DFT results

According to DFT-PBEsol, AlBP2 (space group P-4m2) (remark: doubtful: the cell and its end members may not have kept one structure) has an energy of mixing from BP and AlP in the F-43m structure of 260.4 meV/atom.